Computed values

Task: estimate the HSE06 hybrid DFT result for the point defect Ca_Mg (site 2 of 3) in SrMg9Y2 (space group C2/m) (sublattice concentration 1/27) (remark: doubtful: it includes the strain energy of another functional's geometry).
Answer: substitution energy 0.57 eV

Task: estimate the r2SCAN meta-GGA result for the point defect As_Te (next to 4 Cd) in Mg3Cd3Se4Te2 (space group P3m1) (sublattice concentration 1/8).
Answer: substitution energy 1.35 eV

Q: What does r2SCAN meta-GGA give for the point defect Zr_Np (site 2 of 2) in Np (space group P4/nmm) (sublattice concentration 1/32)?
A: The substitution energy is 1.49 eV.

Task: estimate the r2SCAN meta-GGA result for Bi substituting for P (site 2 of 2) in Nb2AsP (space group C2) (1 in 9).
Answer: substitution energy 3.57 eV

Q: What does TM give for O substituting for N (next to 3 Mo and 3 Zr) in ZrMoN2 (space group Pnma) (1 in 16) (remark: doubtful: it includes the strain energy of another functional's geometry)?
A: The substitution energy is -1.31 eV.

Task: estimate the r2SCAN meta-GGA result for the point defect Ru_V (site 2 of 3) in BaV3O8 (space group P2_1/m) (sublattice concentration 1/12).
Answer: substitution energy 6.62 eV

Task: estimate the r2SCAN+D3(BJ) result for the point defect Na_Al (6-fold site) in Pt2Al3 (space group P-3m1) (sublattice concentration 1/18).
Answer: substitution energy 2.15 eV

Task: estimate the DFT (PBEsol) result for the point defect Cu_Ta in beta-TaNO (space group P2_1/c) (sublattice concentration 1/8) (remark: doubtful).
Answer: substitution energy 9.84 eV

Task: estimate the MS-B86bl result for Sn substituting for As (site 2 of 3) in In6PAs5 (space group R3) (1 in 20) (remark: doubtful: it includes the strain energy of another functional's geometry).
Answer: substitution energy 1.46 eV

Q: What does r2SCAN meta-GGA give for the point defect Ti_Ta in TaIrSi (space group Pnma) (sublattice concentration 1/8)?
A: The substitution energy is -0.62 eV.

Q: What does r2SCAN+rVV10+SOC give for the point defect Pb_In in MgSc2In (space group Cmcm) (sublattice concentration 1/12) (remark: doubtful: it includes the strain energy of another functional's geometry)?
A: The substitution energy is 0.06 eV.

Q: What does PET-OMat-S (machine-learned potential) give for substitutional vanadium on the Nb site in NbGe2 (space group P3_212) (sublattice concentration 1/9)?
A: The substitution energy is 0.69 eV.

Q: What does DFT (PBEsol) give for the point defect Sb_Si in ordered Si0.5Ge0.5 (space group P4_122) (sublattice concentration 1/32) (remark: doubtful)?
A: The substitution energy is 0.77 eV.

Q: What does r2SCAN meta-GGA give for the point defect Te_Cu in Cu2HgSiS4 (space group Pmn2_1) (sublattice concentration 1/8)?
A: The substitution energy is 2.58 eV.

Q: What does MS-B86bl give for the point defect Pb_Al (site 2 of 2) in SrAl2Te4 (space group P4/nbm) (sublattice concentration 1/8)?
A: The substitution energy is 1.37 eV.

Task: estimate the r2SCAN meta-GGA result for the point defect Si_As (9-fold site) in YRu6As4 (space group P-6m2) (sublattice concentration 1/12).
Answer: substitution energy -0.91 eV

Task: estimate the HSE06 hybrid DFT result for the point defect As_Ti in columbite TiO2 (sublattice concentration 1/8).
Answer: substitution energy 7.40 eV

Q: What does r2SCAN meta-GGA give for the point defect La_Ce in CeIr2Sn2 (space group Cmme) (sublattice concentration 1/6) (remark: doubtful: it includes the strain energy of another functional's geometry)?
A: The substitution energy is -0.91 eV.

Task: estimate the SOGGA result for the point defect Ni_Ru in BaLaRu2Ge2 (space group P4mm) (sublattice concentration 1/8) (remark: doubtful: it includes the strain energy of another functional's geometry).
Answer: substitution energy 0.03 eV

Q: What does TM give for the point defect W_Ta in TaCoSi (space group F-43m) (sublattice concentration 1/8)?
A: The substitution energy is 1.65 eV.

Q: What does HSE06 hybrid DFT give for the point defect Si_C in HfW2C2 (space group R-3m) (sublattice concentration 1/14)?
A: The substitution energy is 2.66 eV.

Task: estimate the PET-OMat-S (machine-learned potential) result for the point defect Y_Sc (site 2 of 2) in Sc6As5Te (space group C2/m) (sublattice concentration 1/18).
Answer: substitution energy -0.27 eV

Task: estimate the PET-OMat-S (machine-learned potential) result for the point defect Co_Nb in anti-NiAs-type NbN (sublattice concentration 1/24).
Answer: substitution energy 3.09 eV

Task: estimate the r2SCAN meta-GGA result for the point defect Sc_Zr in ordered ZrSb0.5P0.5 (space group P6_3/mmc) (sublattice concentration 1/16).
Answer: substitution energy -0.11 eV

Task: estimate the r2SCAN meta-GGA result for the point defect Sn_Ge (7-fold site) in ZrNi2Ge3 (space group I4/mmm) (sublattice concentration 1/12).
Answer: substitution energy 0.57 eV

Q: What does HSE06 hybrid DFT give for the point defect As_W in hexagonal WN (space group P-6m2) (sublattice concentration 1/18) (remark: doubtful: this method may have relaxed the cell to another structure than the given one)?
A: The substitution energy is 1.68 eV.

Task: estimate the r2SCAN+D3(BJ) result for the point defect S_O (site 2 of 3) in high-temperature BaSiO3 (sublattice concentration 1/24).
Answer: substitution energy 2.92 eV

Q: What does r2SCAN+SOC give for the point defect Ge_Al (9-fold site) in PdAl3 (space group Pnma) (sublattice concentration 1/24) (remark: doubtful: it includes the strain energy of another functional's geometry)?
A: The substitution energy is 0.65 eV.

Q: What does DFT-LDA give for the point defect Cd_Ga (site 1 of 5) in Ga5AlN5As (space group P3m1) (sublattice concentration 1/20) (remark: doubtful: it includes the strain energy of another functional's geometry)?
A: The substitution energy is 1.77 eV.

Q: What does r2SCAN+D3(BJ)-ATM give for the point defect O_N in rock-salt ZrN (space group Fm-3m) (sublattice concentration 1/27)?
A: The substitution energy is -1.42 eV.

Q: What does HSE06 hybrid DFT give for the point defect Ge_In (site 1 of 3) in tetragonal In2S3 (sublattice concentration 1/16) (remark: doubtful: it includes the strain energy of another functional's geometry)?
A: The substitution energy is 1.92 eV.

Task: estimate the r2SCAN meta-GGA result for the point defect Cl_S in GaPSSe3 (space group P1) (sublattice concentration 1/6).
Answer: substitution energy 0.11 eV